Task: estimate the r2SCAN result for Ag2ZrS3 in Cc.
Answer: mass density 5.54 g/cc

Task: estimate the r2SCAN result for MgIn2Sn in P4mm.
Answer: mass density 6.18 g/cc

Q: What does r²SCAN+U give for V2SbO6 in P4_2nm?
A: The mass density is 5.57 g/cc.

Q: What does r²SCAN+rVV10 give for AlTe2 in C2/m (remark: elastically unstable)?
A: The mass density is 5.12 g/cc.

Q: What does r2SCAN give for Ba8AuGe2 in C2/m?
A: The mass density is 5.10 g/cc.

Task: estimate the r2SCAN result for Zr5Al3S in P6_3/mcm.
Answer: mass density 5.30 g/cc

Q: What does r²SCAN+rVV10 give for YbPtBi in F-43m?
A: The mass density is 12.9 g/cc.

Q: What does r²SCAN+rVV10 give for C10H18CaCl2F2N2O4 in P2_1?
A: The mass density is 1.51 g/cc.